Computed values

formula	system	functional	shortest S-Cu distance [Å]	shortest S-S distance [Å]	Bader charge of the S solute [e]	expansion normal to the boundary, relative to the clean one [Å]
sulfur-containing Σ = 3 (112)[1-10] symmetrical tilt boundary in face-centred cubic Cu	substitutional solute on the Cu site, 6.39 atoms nm⁻²	DFT-r2SCAN	2.42	2.53	-0.61	0.31